Calculated properties

GGA-PBEsol run on CoPt5 (space group P-62m) (remark: without LO-TO splitting) finished: highest optical phonon frequency at Γ = 192 cm⁻¹
GGA-PBEsol run on tetragonal MgTiCu₂ (space group P4/mmm, #123) finished: heat of formation = -0.08 eV/atom
r²SCAN run on Y6AlGaN2 (space group Fm-3m) finished: volume per atom = 21.5 A^3/atom
PBEsol+U run on Cd4ZnS4Se (space group R3m) finished: CBM effective mass = 0.11 mₑ